Computed values

formula & symmetry & functional & result \\
\hline
ordered Sr0.5Ca0.5RuSi & P4mm, No. 99 & DFT-r2SCAN & absorption of a small sphere in water (400 to 700 nm) 20 μm²/μm³; absorption of a small sphere in water (700 to 1350 nm) 7.3 μm²/μm³ \\
Cu5Pt6Ge & Cmmm, No. 65 & DFT-r2SCAN & interband ε2 (3 eV) 13; interband ε2 (5 eV) 6.1 \\
Zn3PdSr2 & Fmmm, No. 69 & DFT-r2SCAN & energy of formation -0.39 eV per atom \\
IrLa8As3Te4 & R-3m, No. 166 & r²SCAN+rVV10 & states at Fermi level with spin-orbit coupling 0.53 per eV per atom \\
Ga2InPt9 & P4/mmm, No. 123 & DFT-r2SCAN & mean Bader basin volume (Pt) 16.8 Å³; mean Bader basin volume (In) 12.7 Å³; mean Bader basin volume (Ga) 10.3 Å³ \\
Pd7Sc & Fm-3m, No. 225 & DFT-r2SCAN & unscreened plasma energy of free electrons 5.00 eV; lowest plasmon 8.35 eV; plasmonic quality −ε1/ε2 at 633 nm 0.39; sunlight absorbed by an opaque piece 33 %; daylight through a 10 nm film 26 %; mean interband ε2 from 800 to 2500 nm 51 \\
SrGe5 & Imma, No. 74 & DFT-r2SCAN & resistivity times mean free path along worst axis 77.6 ×10⁻¹⁶ Ω m² \\
RhNiNb & Amm2, No. 38 & DFT-r2SCAN & bulk modulus 230 GPa \\
ordered Ba0.5Sr0.5RhIn2 & Amm2, No. 38 & DFT-r2SCAN & interband ε2 (3 eV) 11; interband ε2 (5 eV) 5.3 \\
Ca3RhGa3 & C2/m & DFT-r2SCAN & reflectance (450 nm) 51 %; reflectance (550 nm) 55 %; reflectance (633 nm) 56 %; reflectance (650 nm) 56 % \\
VCa2F8 & C2/m, No. 12 & r²SCAN+U & hole mass (along b) 31 m_e \\
HfAg2As2O6 & C2/m, No. 12 & r²SCAN shifted to the HSE06 gap & refractive index at long wavelengths 1.98; electronic permittivity 3.93; refractive index at 589 nm 2.05; birefringence at long wavelengths 0.090; birefringence at 589 nm 0.115; Abbe number 20 \\
PdAg2F8 & C2/m, No. 12 & DFT-r2SCAN & mean Bader charge (Ag) 1.33 e; mean Bader charge (Pd) 1.89 e; mean Bader charge (F) -0.57 e \\
ordered Sr0.5Ca0.5SnO3 & Pmn21, No. 31 & DFT-r2SCAN & elastic constant (C11) 281 GPa; elastic constant (C12) 100 GPa; elastic constant (C13) 106 GPa; elastic constant (C22) 280 GPa; elastic constant (C23) 115 GPa; elastic constant (C33) 267 GPa \\
Cs2MgBr3Cl & Immm & r²SCAN+rVV10 & quadrupole coupling size (Mg) 2.28 MHz; highest NQR line (Mg) 0.617 MHz; field gradient Vzz (Cl) 8.93 ×10²¹ V/m²; field gradient's asymmetry (Cl) 0.12; quadrupole coupling size (Cl) 17.6 MHz; highest NQR line (Cl) 8.84 MHz \\
Ga2CrV5 & P-4m2, No. 115 & DFT-r2SCAN & energy of formation -0.21 eV per atom \\